Simulation summary

* rhombohedral Sc2In2AlN5 [R3m, #160], neutral antisite aluminum on the scandium sublattice (site 2 of 2), 40-site supercell, all Δμ = 0 relative to the elemental phases: DFT-r2SCAN defect formation enthalpy ΔHf 2.2 eV
* rhombohedral barium hexaboride [R-3m, #166], neutral oxygen interstitial, in-plane strain: +3% biaxial, plane: (111), cell size: 28 atoms, μ_Ba at the Ba-rich limit: DFT-PBEsol defect formation enthalpy ΔHf -2.1 eV
* hexagonal GeSiC2 [P63mc, #186], neutral germanium self-interstitial, 32-site supercell, all Δμ = 0 relative to the elemental phases: DFT-PBEsol defect formation enthalpy ΔHf 9.3 eV
* R8 silicon, neutral vacancy (site 2 of 2), 32-site supercell, all Δμ = 0 relative to the elemental phases: DFT-PBE defect formation enthalpy ΔHf 2.6 eV
* NbO [Pm-3m], neutral Nb vacancy, 24-atom cell, O-rich: r2SCAN+rVV10 (remark: doubtful: it includes the strain energy of another functional's geometry) defect formation enthalpy ΔHf -2.6 eV
* cristobalite-type BAsO4 [I-4], neutral As vacancy, 30-atom cell, from the pure elements: PBE+D3(BJ) (remark: doubtful: it includes the strain energy of another functional's geometry) defect formation enthalpy ΔHf 8.2 eV
* monoclinic GaAlSb2 [C2/m, #12], neutral antisite gallium on the antimony sublattice, 32-site supercell, all Δμ = 0 relative to the elemental phases: DFT-r2SCAN (remark: doubtful) defect formation enthalpy ΔHf 0.2 eV
* C14 Mg2Y, neutral antisite magnesium on the yttrium sublattice, Y-rich case, periodic cell with 36 atoms: MS2 (remark: doubtful: it includes the strain energy of another functional's geometry) defect formation enthalpy ΔHf 0.3 eV
* B2 cesium hydride, neutral cesium self-interstitial, Cs-rich case, periodic cell with 32 atoms: PBE+D3(BJ) (remark: doubtful: it includes the strain energy of another functional's geometry) defect formation enthalpy ΔHf 3.3 eV
* tetragonal Co2ZrSi2 [I4/mmm, #139], neutral antisite cobalt on the silicon sublattice, 25-site supercell, all Δμ = 0 relative to the elemental phases: DFT-PBEsol defect formation enthalpy ΔHf 2.2 eV
* tetragonal PtCuAl4 [I422, #97], neutral antisite aluminum on the platinum sublattice, 24-site supercell, all Δμ = 0 relative to the elemental phases: DFT-PBEsol (remark: doubtful: it includes the strain energy of another functional's geometry) defect formation enthalpy ΔHf 2.4 eV
* Ga3P2As [P3m1], neutral As-on-P antisite (site 2 of 2), 24-atom cell, from the pure elements: revPBE (remark: doubtful: it includes the strain energy of another functional's geometry) defect formation enthalpy ΔHf 0.3 eV
* InGaAlAs3 [Imm2], neutral Al-on-Ga antisite, 30-atom cell, from the pure elements: SevenNet-0 (machine-learned potential) defect formation enthalpy ΔHf -0.3 eV
* Bi4SeTe5, neutral tellurium vacancy (site 1 of 3) in a sheet, 20-site supercell, all Δμ = 0 relative to the elemental phases: DFT-PBE (remark: doubtful: it includes the strain energy of another functional's geometry) defect formation enthalpy ΔHf 1.5 eV
* orthorhombic aluminum antimonide [Cmc21, #36], neutral antimony vacancy, in-plane strain: +1.2% biaxial, plane: (11-20), cell size: 32 atoms, μ_Al at the Al-rich limit: DFT-PBEsol (remark: doubtful: it includes the strain energy of another functional's geometry) defect formation enthalpy ΔHf 3.4 eV
* BiSbSeTe2, neutral antimony vacancy (next to 1 Se and 5 Te) in a sheet, 20-site supercell, all Δμ = 0 relative to the elemental phases: SevenNet-0 (machine-learned potential) defect formation enthalpy ΔHf 1.1 eV
* hexagonal W5Ge3 [P63/mcm, #193], neutral germanium vacancy, Ge-rich case, periodic cell with 32 atoms: DFT-PBE (remark: doubtful: it includes the strain energy of another functional's geometry) defect formation enthalpy ΔHf 0.4 eV
* rhombohedral BiFe2AlO6 [R3, #146], neutral lithium interstitial, 40-site supercell, all Δμ = 0 relative to the elemental phases: AM05 (remark: doubtful: it includes the strain energy of another functional's geometry) defect formation enthalpy ΔHf -1.9 eV
* rhombohedral GeSi5N8 [R-3m, #166], neutral nitrogen vacancy (next to 1 Ge and 3 Si), 28-site supercell, all Δμ = 0 relative to the elemental phases: DFT-PBE defect formation enthalpy ΔHf 4.0 eV
* zinc-blende aluminum nitride, neutral antisite aluminum on the nitrogen sublattice, Al-rich case, periodic cell with 32 atoms: SevenNet-0 (machine-learned potential) defect formation enthalpy ΔHf 7.2 eV
* rutile vanadium dioxide [P42/mnm, #136], neutral vanadium vacancy, V-rich case, periodic cell with 24 atoms: DFT-PBEsol defect formation enthalpy ΔHf 4.8 eV
* rhombohedral PbSnSe2Te [R3m, #160], neutral lead vacancy, 35-site supercell, all Δμ = 0 relative to the elemental phases: DFT (LDA) (remark: doubtful: it includes the strain energy of another functional's geometry) defect formation enthalpy ΔHf 2.2 eV
* orthorhombic disilicon dinitride oxide [Cmc21, #36], neutral silicon vacancy, 30-site supercell, all Δμ = 0 relative to the elemental phases: DFT-PBEsol defect formation enthalpy ΔHf 13.2 eV
* rhombohedral Ca2Pd3Ge [R-3m, #166], neutral germanium vacancy, 24-site supercell, all Δμ = 0 relative to the elemental phases: optB86b-vdW (remark: doubtful: it includes the strain energy of another functional's geometry) defect formation enthalpy ΔHf 2.6 eV